Simulation summary

| crystal | space group | system | theory | density of states within about 0.2 eV of the Fermi level [states/eV per atom] |
|---|---|---|---|---|
| CuAl2-type Ta2Ni | - | - | optB86b-vdW | 1.020 |
| Au-Ni-Ag-In compound Au2Ni3AgIn2 | C222 | - | vdW-DF2 | 0.655 |
| silver titanium arsenide (AgTi2As3) | P-4m2 | - | OFR2 | 0.492 |
| tantalum zirconium vanadium nitride (Ta2ZrV2N5) | P3m1 | in the Ta2NbV2N5 lattice | WC | 0.247 |